Calculated properties

Task: estimate the transition-state theory on optB88-vdW//r²SCAN+rVV10 result for H2 adsorbed on disordered RuO2 layer on Ru(0001), with 3.8 OH per nm² (a model of ruthenium's native oxide), carrying the product of MoCl5 → MoCl4* + Cl* (simulation cell cross-section 1.57 nm²) (remark: not checked against measurements; a structure isn't fully relaxed; its electronic state is in doubt; one patch of a glass that a learned potential made; the precursor's own reaction is doubtful).
Answer: log10 of the rate constant of molecular desorption in s⁻¹ (150 °C) 12.8, log10 of the rate constant of molecular desorption in s⁻¹ (250 °C) 12.8, log10 of the rate constant of molecular desorption in s⁻¹ (350 °C) 12.7 and log10 of the rate constant of molecular desorption in s⁻¹ (450 °C) 12.7

Task: estimate the RPBE//r²SCAN+rVV10 result for the reaction C4H10O3P* + H2 → BuPO3H2 + H* at a full inhibitor layer of butylphosphonic acid (bound by BuPO3H2 → PC4H10O3* + H*; 3.8 per nm²) on bare C54-phase TiSi2(001) (simulation cell cross-section 1.57 nm²) (remark: r2SCAN+rVV10 missed its lab check on layers' densities and losses; the slab has a lower form).
Answer: reaction energy (from the separated reactants to the adsorbed products) 0.49 eV, reaction energy (from the separated reactants to the separated products) 1.36 eV, reaction energy (from the separated reactants to the separated products, with the surface annealed) 1.07 eV and desorption energy of the gaseous product 0.87 eV

Q: What does transition-state theory on optB88-vdW//r²SCAN+rVV10 give for HfCl4 adsorbed on a full inhibitor layer of butylamine (bound by BuNH2 + OH* → C4H10N* + H2O; 4.2 per nm²) on amorphous HfO2 with 6.7 OH per 100 Å² of surface (1.19 nm² supercell, gas pressure 10 Pa) (remark: not checked against measurements; it binds more strongly between the inhibitors; one patch of a glass that a learned potential made; rates may be too high at low temperature; with estimated vibrations)?
A: The log10 of the equilibrium fractional coverage by the intact molecule, ignoring reactions (250 °C) is -7.0.

Task: estimate the rev-vdW-DF2//r²SCAN+rVV10 result for (2,4-dimethylpentadienyl)(ethylcyclopentadienyl)ruthenium adsorbed on amorphous WO3 with 4.1 OH/nm² (model of the native oxide on W) (simulation cell cross-section 1.46 nm²) (remark: not checked against measurements; one patch of a glass that a learned potential made).
Answer: molecular adsorption energy (negative if bound) -0.92 eV

Q: What does transition-state theory on optB88-vdW//r²SCAN+rVV10 give for the reaction C2H5O* → C2H4O + H* at a full inhibitor layer of ethanol (bound by EtOH → C2H5O* + ½ H2; 5.9 per nm²) on Mo(110) (clean surface) (simulation cell cross-section 1.54 nm²) (remark: r2SCAN+rVV10 missed its lab check on layers' densities and losses; the initial surface has a lower form; with estimated vibrations)?
A: The log10 of the rate constant of the forward reaction in s⁻¹ (250 °C) is 8.1.

Q: What does rev-vdW-DF2//r²SCAN+rVV10 give for bis(N,N'-diisopropylacetamidinato)manganese adsorbed on amorphous Si3N4 with 4.3×10¹⁴ cm⁻² NH2 and 4.3×10¹⁴ cm⁻² NH (simulation cell cross-section 2.33 nm²) (remark: not checked against measurements; one patch of a glass that a learned potential made; the adsorbed molecule has a nearly broken bond; the slab has a lower form)?
A: The molecular adsorption energy (negative if bound) is -0.99 eV.

Task: estimate the r²SCAN+rVV10 result for the reaction MoO2(acac)2 → C10H13MoO6* + H* (by C-H scission; MoO2(acac)2 = bis(acetylacetonato)dioxomolybdenum) on Pt(111) (clean surface) (simulation cell cross-section 1.67 nm²) (remark: its electronic state is in doubt).
Answer: Bader charge of the reacting Pt atom at the transition state 0.05 e, Bader charge of the reacting C atom at the transition state -0.10 e and Bader charge of the reacting H atom at the transition state 0.08 e

Q: What does transition-state theory on r²SCAN+rVV10 give for the reaction HfCp(NMe2)3 → C11H22HfN3* + H* (by C-H scission; HfCp(NMe2)3 = (cyclopentadienyl)tris(dimethylamido)hafnium) at a full inhibitor layer of benzenethiol (bound by PhSH → C6H5S* + ½ H2; 2.0 per nm²), less one molecule per cell, on W(110) (clean surface) (1.48 nm² supercell, gas pressure 10 Pa) (remark: not checked against measurements; with estimated vibrations)?
A: The log10 of the net rate per site in s⁻¹, ignoring competing reactions (150 °C) is 4.1, the log10 of the net rate per site in s⁻¹, ignoring competing reactions (250 °C) is 4.1 and the log10 of the net rate per site in s⁻¹, ignoring competing reactions (350 °C) is 4.0.